compound & space group & method & cohesive energy by the RPA [eV per atom] \\
\hline
YNi$_{4}$As$_{2}$ & No. 136 & the RPA on formation and cohesion (on r²SCAN's orbitals) & 4.50 \\
Co$_{2}$C & No. 58 & the RPA on formation and cohesion (on r²SCAN's orbitals) & 4.97 \\